DFT results

* CaPt4O5 (I4/m): r2SCAN+rVV10 E_f -0.48 eV per atom
* tetragonal Ir8Sr3NaKSi8 (No. 107): r2SCAN volume 19.0 Å³/atom
* trigonal GaTe3 (0001) (No. 164): r2SCAN+D4 surface formation energy 0.12 J/m²
* hexagonal WHfN2 (10-15) (No. 194): r2SCAN surface formation energy 1.51 J/m²
* monoclinic Al2Mg2KSbTe4 (No. 5): r2SCAN+rVV10 ρ 3.80 g cm⁻³, formation energy with respect to competing phases 117 meV per atom, atomisation energy per atom 3.21 eV per atom
* monoclinic Ti2Tl2O5 (0 0 1) (No. 12): r2SCAN+U+rVV10 surface formation energy 0.31 J/m²
* monoclinic Th5InTe4 (0 0 1) (No. 10): the study of adsorption in HSE06 (starting from r2SCAN+rVV10's structures) (remark: on one of two sides that nearly tie) carbon adsorption energy calculated with the HSE06 hybrid functional 3.05 eV
* monoclinic Bi5Ba4As2 (2 0 -1) (No. 10): r2SCAN+rVV10 surface formation energy 0.49 J/m²
* Ba2LaFe3O8 (P4/mmm): r2SCAN G 70 GPa, Young's modulus (Y) 180 GPa
* monoclinic KS9 (No. 5): r2SCAN+rVV10 E_f -0.22 eV per atom
* WC-type ruthenium monoboride (11-21): r2SCAN (remark: on (11−21), O next to Ru, H to B and Ru) activation barrier Ea for H2O(ads) dissociation calculated with the r2SCAN functional 0.50 eV, transition-state (TS) energy for H2O splitting at the r2SCAN level -0.37 eV, r2SCAN energy of H2O fragments coadsorbed on neighboring sites -0.87 eV
* AcCoAl (C2/m), (100) surface, no spin: r2SCAN work function 2.85 eV